* monoclinic HfO2, Se-for-O substitution, O site type: 4 × Hf at mean 2.20 Å, spin polarization 1 μB at q = +5 and 0 μB at q = +4: DD-r2SCAN (remark: it has rearranged away from the named sites; one charge is never the lowest (negative U); an unsure charge correction; such values missed their lab check) vertical luminescence energy for conduction-band electron capture, initial defect charge +5 5.16 eV